Computed values

compound & space group & system & method & remark & defect formation energy [eV] \\
\hline
triclinic CuPt$_{8}$Y$_{3}$ & P1 & neutral Pt vacancy (site 4 of 4), 36-atom cell, from the pure elements & GGA-PBEsol & - & 2.10 \\
trigonal Bi$_{5}$SbTe$_{9}$ & P3m1 & neutral interstitial Sb, 45-atom cell, from the pure elements & PBEsol+D3(BJ) & doubtful: it includes the strain energy of another functional's geometry & 1.28 \\
Pt5Se8Te2 & P3m1 & neutral Pt-on-Te antisite (site 1 of 2), 45-atom cell, from the pure elements & r²SCAN & doubtful: it includes the strain energy of another functional's geometry & 0.71 \\
AlBrI2 & Cm & neutral I vacancy (2-fold site), 36-atom cell, from the pure elements & DFT-LDA & doubtful: it includes the strain energy of another functional's geometry & 3.97 \\
trigonal Rh$_{9}$La$_{3}$P$_{2}$ & P$\bar{3}$m1 & neutral Rh antisite on the P site, 28-atom cell, from the pure elements & PET-OMat-S (machine-learned potential) & - & 4.47 \\
tetragonal SnPd$_{5}$Se & P4/mmm & neutral Se vacancy, 28-atom cell, from the pure elements & r²SCAN & - & 1.45 \\
cubic RuCrTa$_{2}$ & Fm$\bar{3}$m & neutral Ru antisite on the Ta site, 32-atom cell, from the pure elements & HSE & doubtful: it includes the strain energy of another functional's geometry & 2.07 \\
triclinic Na$_{2}$S$_{2}$O$_{7}$ (sodium pyrosulfate) & P$\bar{1}$ & neutral O vacancy (site 7 of 7), 44-atom cell, from the pure elements & GGA-PBEsol & - & 2.42 \\
cubic MoCs$_{2}$Br$_{6}$ & Fm$\bar{3}$m & neutral Br vacancy, 36-atom cell, from the pure elements & GGA-PBEsol & - & 1.63 \\
rhombohedral Al$_{2}$Nb$_{2}$Ti$_{3}$ & R$\bar{3}$m & neutral Nb antisite on the Ti site (next to 6 Al, 2 Nb and 6 Ti), 28-atom cell, from the pure elements & HSE & doubtful: it includes the strain energy of another functional's geometry & 0.09 \\
tetragonal PtLa$_{8}$Ge$_{5}$ & I$\bar{4}$ & neutral Ge vacancy (site 2 of 2), 28-atom cell, from the pure elements & HSE & doubtful: it includes the strain energy of another functional's geometry & 2.55 \\
tetragonal AlNi$_{4}$Y$_{2}$Si$_{3}$ & P$\bar{4}$m2 & neutral Al antisite on the Si site (4-fold site), 30-atom cell, from the pure elements & r²SCAN & - & 0.55 \\
Zr3PtNi2Zn3 & P31m & neutral Zr-on-Ni antisite, 27-atom cell, from the pure elements & r²SCAN+rVV10 & - & 2.93 \\
cubic PbScBa$_{2}$O$_{6}$ & Fm$\bar{3}$m & neutral H interstitial, 40-atom cell, from the pure elements & HSE & doubtful: it includes the strain energy of another functional's geometry & -2.84 \\
tetragonal IrFe$_{3}$Sr$_{4}$Si$_{4}$ & P$\bar{4}$m2 & neutral Fe vacancy (site 1 of 3), 24-atom cell, from the pure elements & MACE-MPA-0 (machine-learned potential) & - & 0.92 \\
orthorhombic ZnCaBaSe$_{3}$ & Cmcm & neutral Ba vacancy, 36-atom cell, from the pure elements & SevenNet-l3i5+D3(BJ) (machine-learned potential) & - & 5.78 \\